* tellurium disulfide [P41212, no. 92]: r2SCAN median energy of optical excitations 3.066 eV
* Sn3P4 [P-43m, no. 215], biaxially strained by +0.8% in the (111) plane: HSE06+BSE median energy of optical excitations 3.712 eV
* octahydridosilsesquioxane (Si2O3H2) [R-3, no. 148]: TM median energy of optical excitations 11.41 eV
* CdHg2S3 [Cc, no. 9]: GAM median energy of optical excitations 3.322 eV
* silicon diselenide [Ibam, no. 72]: rev-vdW-DF2 (remark: doubtful: it relaxed to a cell whose proportions differ from the given one's by over 8%) median energy of optical excitations 5.629 eV
* Ca2TeSe2 [I4/mmm, no. 139]: PBEsol median energy of optical excitations 3.469 eV
* LiAgCrO4 [I-4, no. 82], +1.2% uniaxial strain parallel to [001]: PBEsol median energy of optical excitations 4.172 eV, ΔE vs. the undeformed cell 0.137 meV/atom, axial stress under uniaxial loading (tensile positive) 0.286 GPa
* KAlSe2 [I4/mcm]: PBEsol median energy of optical excitations 5.805 eV